Computed values

When K2As3 in Fddd, #70 is calculated with the study of doping limits (r2SCAN, against HSE06's band edges), the p-type doping limit above the valence-band top is -0.38 eV and the n-type doping limit below the conduction-band bottom is -0.29 eV.